Simulation summary

When CuAg2N in C2/m (on the lattice of CuAg2O) is calculated with PBEsol+DMFT, the maximum PM-phase persistent d-shell moment is 0.012 Bohr magnetons, the maximum equal-time d-shell moment is 0.543 Bohr magnetons and the effective mass enhancement is 1.015.

We ran PBEsol+DMFT on CaFe5 in P6/mmm and found that its maximum PM-phase persistent d-shell moment is 2.012 Bohr magnetons and its maximum equal-time d-shell moment is 2.470 Bohr magnetons.

We ran PBEsol+DMFT on 3R-niobium disulfide and found that its maximum PM-phase persistent d-shell moment is 0.259 Bohr magnetons, its maximum equal-time d-shell moment is 1.690 Bohr magnetons and its effective mass enhancement is 1.181.

We ran PBEsol+DMFT on K2H4CoSe2O10 in P-1 (on the lattice of K2H4CoS2O10) and found that its maximum PM-phase persistent d-shell moment is 2.843 Bohr magnetons and its maximum equal-time d-shell moment is 2.874 Bohr magnetons.

When Ni4Pd3Pt in I4/mmm ((001) biaxial strain, ε = -1.5%) is calculated with PBEsol+DMFT, the maximum PM-phase persistent d-shell moment is 0.468 Bohr magnetons, the maximum equal-time d-shell moment is 1.054 Bohr magnetons and the effective mass enhancement is 2.125.

We ran PBEsol+DMFT on Ni2BiSbAs2 in P21 and found that its maximum PM-phase persistent d-shell moment is 0.029 Bohr magnetons, its maximum equal-time d-shell moment is 1.011 Bohr magnetons and its effective mass enhancement is 1.098.

We ran PBEsol+DMFT on As2CrZr6 in P-62m (at 15 gigapascals) and found that its maximum PM-phase persistent d-shell moment is 0.233 Bohr magnetons, its maximum equal-time d-shell moment is 1.961 Bohr magnetons and its effective mass enhancement is 1.048.

We ran PBEsol+DMFT on Hf2S2Se4V in P-3m1 and found that its maximum PM-phase persistent d-shell moment is 0.991 Bohr magnetons, its maximum equal-time d-shell moment is 1.993 Bohr magnetons and its effective mass enhancement is 1.954.

When Heusler AlCo2Nb in Fm-3m is calculated with PBEsol+DMFT, the maximum PM-phase persistent d-shell moment is 0.546 Bohr magnetons, the maximum equal-time d-shell moment is 1.706 Bohr magnetons and the effective mass enhancement is 2.011.

When CrCu2I6 in R3 is calculated with PBEsol+DMFT, the maximum PM-phase persistent d-shell moment is 3.506 Bohr magnetons and the maximum equal-time d-shell moment is 3.696 Bohr magnetons.

When titanium tritelluride in P2_1/m is calculated with PBEsol+DMFT, the maximum PM-phase persistent d-shell moment is 0.043 Bohr magnetons, the maximum equal-time d-shell moment is 1.588 Bohr magnetons and the effective mass enhancement is 1.069.

When CrN3VZr in P3m1 (ε_biax = +1.5% in the (0001) plane, all other strains zero) is calculated with PBEsol+DMFT, the maximum PM-phase persistent d-shell moment is 2.523 Bohr magnetons and the maximum equal-time d-shell moment is 2.828 Bohr magnetons.